First-principles data

OFR2 predicts that C10H14MgN4O8 [P-1] (at 1 GPa) (remark: doubtful) has a hole conductivity effective mass (directional harmonic mean) of 7.700 m₀.

HSE12s predicts that Sr2FeWO6 [Fm-3m] (no spin) has a theoretical electronic band gap of 2.9 eV.

DFT (PBEsol) gives Hf₂TaWCr₈ [P4̄m2, No. 115] a bulk modulus B of 242 GPa.

HSE06 hybrid DFT gives CoPtMn2 [I-4m2] a theoretical electronic band gap of 0.0 eV.

rev-vdW-DF2 predicts that cesium auride [Pm3̄m, No. 221] (pressurized to 8 GPa) (remark: doubtful) has a m_e* of 0.17 m₀.

DFT (PBEsol) predicts that Ga₅AlAs₄Sb₂ [P3m1, No. 156] has an average volume per atom of 25 Å^3/atom.

MS0 predicts that LaTiAl₂O₆ [P3̄m1, No. 164] (at the lattice parameters of LaLuAl₂O₆) has a net magnetic moment μ of 0.1 μ_B/atom.

DFT (PBEsol) gives CrAsS₂ [C2/m, No. 12] (at the lattice parameters of CrSbS₂) (remark: doubtful: it relaxed to a cell whose proportions differ from the given one's by over 8%) a net magnetic moment μ of 0.0 μ_B/atom.

HSE06 hybrid DFT gives Ta₃Si₅C₈ [P3m1, No. 156] a DOS within ~0.4 eV of E_F of 0.203 states/eV per atom.

LAK gives Pd₂Te₃ [R3̄m, No. 166] a DOS within ~0.2 eV of E_F of 0.485 states/eV per atom.

DFT (PBEsol) gives UCuSn [P6₃/mmc, No. 194] (ε_biax = +1% in the (0001) plane) a DOS within ~0.2 eV of E_F of 1.327 states/eV per atom, a spin polarisation near the Fermi level of 38.48 %, a largest local magnetic moment (spin contribution) of 2.057 μ_B, an elastic strain energy of 2.192 meV per atom and a mean biaxial stress (tension positive) of 1.814 GPa.

SevenNet-l3i5 (machine-learned potential) predicts that PdCuAsO [P4/nmm, No. 129] has a c11 of 124.5 GPa, a c12 of 147.9 GPa, a c13 of 54.30 GPa, a c33 of 77.68 GPa and a c44 of 10.53 GPa.

HSE06 hybrid DFT gives In₃PAs₂ [P3̄m1, No. 164] a ΔH_f of -0.1 eV per atom.

r²SCAN+rVV10+SOC gives C3H9ClPb [P21/m] a ΔH_f of -0.2 eV per atom.

HSE06 hybrid DFT gives BaFeSeO₆ [C2, No. 5] (parallel spin alignment) a largest local magnetic moment (spin contribution) of 1.909 μ_B.

DFT-LDA gives cubic CsPbF3 [Pm-3m] a hole conductivity effective mass (directional harmonic mean) of 0.273 m₀.